Calculated properties

## NbV3O8 [Cm], spins alternating (010) planes
r2SCAN results
density of states within about 0.4 eV of the Fermi level: 0.233 states/eV per atom
largest spin moment on one atom: 1.207 μB
energy relative to the ferromagnetic start: 1.45 meV per V atom

## Ni2AuAg [C2/m, No. 12], spins antiparallel between neighbouring (010) planes
r2SCAN+rVV10 results
density of states within about 0.4 eV of the Fermi level: 0.917 states/eV per atom
largest spin moment on one atom: 0.569 μB